{"formula": "amorphous SiO2 with 4.1 OH/nm²", "case": "reaction Ru(acac)2(CO)2 → Ru(acac)2(CO)* + CO (Ru(acac)2(CO)2 = bis(acetylacetonato)dicarbonylruthenium) at a full inhibitor layer of acetic acid (bound by AcOH + OH* → C2H3O2* + H2O; 3.4 per nm²), less one molecule per cell,, slab cell with a surface area of 1.45 nm²", "xc": "ωB97M-V//r2SCAN+rVV10", "remark": "not checked against measurements; one patch of a glass that a learned potential made; the slab has a lower form", "transition-state level, with the zero of energy at the separated reactants [eV]": 0.67, "activation energy Ea referenced to the adsorbed state [eV]": 1.74, "ETS(inhibited) − ETS(uninhibited), each at its best site [eV]": 0.31, "E(adsorbed products) − E(separated reactants) [eV]": 0.06, "reaction energy from the separated reactants to the separated products [eV]": 0.33}